First-principles data

According to r2SCAN+U, NpInNa2Cl6 in No. 146 has a magnitude of the Np spin magnetic moment with spin-orbit coupling of 3.58 Bohr magnetons and a net spin magnetisation including spin-orbit coupling of 3.88 μB per formula unit.
At the r2SCAN+rVV10 level, CmSCl in P21/c shows an absolute local spin moment on curium including SOC of 6.52 Bohr magnetons.
At the DFT (r2SCAN) level, NpAlBa2S6 in No. 225 shows a magnitude of the Np spin magnetic moment with spin-orbit coupling of 2.12 Bohr magnetons and a net spin magnetisation including spin-orbit coupling of 1.87 μB per formula unit.
At the r2SCAN+U+rVV10 level, VMg2I6 in No. 162 shows a magnitude of the V spin magnetic moment with spin-orbit coupling of 2.69 Bohr magnetons.
At the DFT (r2SCAN) level, SrCmN2 in No. 166 shows an absolute local spin moment on curium including SOC of 5.92 Bohr magnetons, a magnitude of the N spin magnetic moment with spin-orbit coupling of 0.33 Bohr magnetons and a net spin magnetisation including spin-orbit coupling of 5.85 μB per formula unit.
According to r2SCAN+U+rVV10, CrTl3Rb3Cl8 in No. 12 has a magnitude of the Cr spin magnetic moment with spin-orbit coupling of 3.49 Bohr magnetons and a net spin magnetisation including spin-orbit coupling of 4.00 μB per formula unit.
According to DFT (r2SCAN), Gd2Pt4ZnSi3 in P-4m2 has a magnitude of the Gd spin magnetic moment with spin-orbit coupling of 7.07 Bohr magnetons.
According to r2SCAN+U, URbBr5 in No. 15 has a magnitude of the U spin magnetic moment with spin-orbit coupling of 1.82 Bohr magnetons.
According to DFT (r2SCAN), PaMg3Li2Se6 in No. 12 has a magnitude of the Pa spin magnetic moment with spin-orbit coupling of 0.91 Bohr magnetons.
At the r2SCAN+rVV10 level, IrTl2I2Br4 in No. 12 shows a magnitude of the I spin magnetic moment with spin-orbit coupling of 0.16 Bohr magnetons.
According to DFT (r2SCAN), NbPbF6 in No. 12 has a magnitude of the Nb spin magnetic moment with spin-orbit coupling of 0.48 Bohr magnetons and a net spin magnetisation including spin-orbit coupling of 0.99 μB per formula unit.
According to DFT (r2SCAN), CrPd12Bi3 in P4/mmm has a magnitude of the Cr spin magnetic moment with spin-orbit coupling of 3.55 Bohr magnetons.
According to DFT (r2SCAN), Sn2CoSc8 in No. 71 has a magnitude of the Co spin magnetic moment with spin-orbit coupling of 1.08 Bohr magnetons and a net spin magnetisation including spin-orbit coupling of 3.60 μB per formula unit.
According to r2SCAN+rVV10, Na3Sc3PaSe8 in R-3m has a magnitude of the Pa spin magnetic moment with spin-orbit coupling of 0.82 Bohr magnetons.
According to DFT (r2SCAN), PuPdSr2O6 in No. 148 has a magnitude of the Pd spin magnetic moment with spin-orbit coupling of 0.19 Bohr magnetons, a magnitude of the Pu spin magnetic moment with spin-orbit coupling of 3.14 Bohr magnetons and a net spin magnetisation including spin-orbit coupling of 3.82 μB per formula unit.
According to DFT (r2SCAN), Ir2PbO6 in No. 162 has a magnitude of the Ir spin magnetic moment with spin-orbit coupling of 0.00 Bohr magnetons and a net spin magnetisation including spin-orbit coupling of 0.00 μB per formula unit.